First-principles data

YCuP2 in #119 / r²SCAN / ρ: 5.069 g/cc / average nearest-neighbour interatomic distance: 2.429 Å / lattice constant a: 3.873 Å / unit cell dimension c: 9.363 Å / average Cu-site bond length (4 nearest neighbors): 2.291 Å
Ga2AlN2As in #8 / PET-OMAD-S (machine-learned potential) / formation energy: -0.5 eV atom⁻¹
TiPtIn in #194 / r²SCAN / product of resistivity and electron mean free path along the c direction: 5.227 10⁻¹⁶ Ω m²
ZrTi3O2S2 in #156 / PBEsol / electronic DOS in a window of about ±0.2 eV centered on the Fermi energy: 0.673 states/eV per atom / G_Hill: 78.60 GPa / polycrystalline Young's modulus (Hill): 206.0 GPa / elastic modulus C11: 251.5 GPa / elastic modulus C12: 113.0 GPa / elastic modulus C13: 161.4 GPa
ZrVGe in #129 / HSE12 / atomic volume: 17 A^3/atom
KLiBe2Sb2 in #164 / r²SCAN / formation energy: -0.3 eV atom⁻¹
rhombohedral perovskite praseodymium aluminate / PBEsol / electronic DOS in a window of about ±0.4 eV centered on the Fermi energy: 1.141 states/eV per atom / DOS spin polarization near EF: 100 % / max. atomic spin moment ms: 1.893 μ_B
TaCoCu4 in #216 / r²SCAN (remark: doubtful: a missing or small moment may come from starting with too little spin, or none) / electronic DOS in a window of about ±0.2 eV centered on the Fermi energy: 0.367 states/eV per atom
PtCo2Pd in P4mm / PET-OMat-S (machine-learned potential) / G_Hill: 82.04 GPa / polycrystalline Young's modulus (Hill): 215.1 GPa / elastic modulus C11: 337.9 GPa / elastic modulus C12: 95.40 GPa / elastic modulus C13: 148.3 GPa / elastic modulus C33: 248.9 GPa
CaLaPt2Zn2 in #164 / HSE06 / atomic volume: 22 A^3/atom
BaBe2PAs in #107 / SevenNet-0 (machine-learned potential) (remark: doubtful: it relaxed to a cell whose proportions differ from the given one's by over 8%) / elastic modulus C44: 32.89 GPa / ν (Hill average): 0.288 / longitudinal wave velocity of the polycrystalline aggregate: 4.720 km/s / isotropic aggregate VS: 2.575 km/s / θD^el: 321.4 K
Ga3AlPBi3 in Amm2 / r²SCAN (remark: without LO-TO splitting) / highest Γ-point phonon frequency: 322 cm^-1
Mg4HgZnO6 in C2/m / r²SCAN+D3(BJ)-ATM / me*: 0.33 m_e
lanthanum indate in #194, biaxial ε∥ = +1.2%, (0001) plane / r²SCAN / computed lowest direct bandgap: 2.909 eV
Zr5Hg in P4/mmm / rev-vdW-DF2 / atomic volume: 23 A^3/atom
Ga6NP4As in #156 / PET-OMAD-S (machine-learned potential) / G_Hill: 42.02 GPa / polycrystalline Young's modulus (Hill): 107.8 GPa / elastic modulus C11: 140.4 GPa / elastic modulus C12: 58.12 GPa / elastic modulus C13: 43.96 GPa / elastic modulus C33: 171.7 GPa
GeSiC in #44, uniaxial strain ε = -3% along [100] / GFN1-xTB (tight binding) / electronic DOS in a window of about ±0.2 eV centered on the Fermi energy: 0.177 states/eV per atom / strain energy per atom: 8.051 meV per atom / uniaxial stress (tension positive): -4.140 GPa
InAl3BP5 in #160 / HSE12 / computed band gap: 1.3 eV
YPd5Te in #123 / r²SCAN / phonon-limited basal-plane resistivity at 300 K: 36.87 μΩ-cm / phonon-limited resistivity along the c axis at 300 K: 33.90 μΩ-cm / electron-phonon coupling constant λ: 0.226 / mean free path of electrons at 300 K: 8.315 nm
Zr6NiGa2 in P-62m, at 4 GPa / PET-MAD-S 1.6 (machine-learned potential) / frequency of the lowest Γ-point optical mode (negative values denote imaginary frequencies): 101.8 cm^-1
Ag2Zn2AlGaSe6 in #1 / HSE06 (remark: without LO-TO splitting) / highest Γ-point phonon frequency: 382 cm^-1
Zr2Ta2Cu in #139 / PBEsol / ρλ figure of merit for basal-plane transport: 7.376 10⁻¹⁶ Ω m² / product of resistivity and electron mean free path along the c direction: 15.90 10⁻¹⁶ Ω m² / ν (Hill average): 0.356 / longitudinal wave velocity of the polycrystalline aggregate: 4.261 km/s / isotropic aggregate VS: 2.014 km/s / θD^el: 256.4 K
cinnabar-type mercury telluride, +3.6% shear deformation between [11-20] and [0001] / PBEsol / strain energy per atom: 2.230 meV per atom / shear component of the stress tensor: 0.665 GPa
TiV3 in #225 / PET-MAD-S 1.6 (machine-learned potential) / G_Hill: 8.78 GPa / polycrystalline Young's modulus (Hill): 25.75 GPa / elastic modulus C11: 145.5 GPa / elastic modulus C12: 116.3 GPa / elastic modulus C44: 6.17 GPa / ν (Hill average): 0.466